Computed values

trigonal SrRh2P2 [P3_221]
functional: r2SCAN meta-GGA
average volume per atom: 18.5 Å3/atom

cubic LiNi4Sb [F-43m]
functional: r2SCAN+rVV10
average volume per atom: 12.5 Å3/atom

trigonal CsTiO6I [P312]
functional: r2SCAN meta-GGA
average volume per atom: 17.5 Å3/atom

tetragonal MgCd2ZnSe4 [P-42m]
functional: DFT (PBEsol)
average volume per atom: 26.1 Å3/atom

monoclinic YInGaAlN4 [Pm]
functional: DFT (PBEsol)
average volume per atom: 13.4 Å3/atom

Ti2Pt2Ni2InAl [P-4m2]
functional: optB88-vdW
average volume per atom: 15.0 Å3/atom

La3YLu2Se3S3 [Cm]
functional: PET-OMAD-S (machine-learned potential)
average volume per atom: 23.3 Å3/atom

hexagonal HfZrSnC [P-6m2]
functional: r2SCAN meta-GGA
average volume per atom: 17.7 Å3/atom